DFT results

compound; system; functional; remark; result
otherwise H-passivated (110) surface of Si; "band of the rock of CH3 bonded to Si (mixed with the wag of SiH2 bonded to C and Si; the higher in wavenumber of 2 such; 2 modes per cell) at the reacting site before the step SiH2CH3* → SiH* + CH4(g) (at two bonded surface atoms (Si-SiH2CH3 and Si-H)), lateral cell size 1.3 nm²"; DFT (PBEsol); -; ω_harm (intensity-weighted mean) 828 cm-1
α-cristobalite SiO2(101) with 4.9 single silanols per nm²; "band of the bend of OH bonded to Si (mixed with the Si-O stretch of OH bonded to Si; the lower in wavenumber of 2 such; 3 modes per cell) at the reacting site before the step O-H* + Si(nPr)Cl3 → O-SiCl3* + C3H8, 1.6 nm² cell"; r2SCAN+rVV10; such values missed their lab check in r2SCAN+rVV10; "ω_harm (intensity-weighted mean) 912 cm-1; harmonic freq. (deuterated, H → D) 779 cm-1"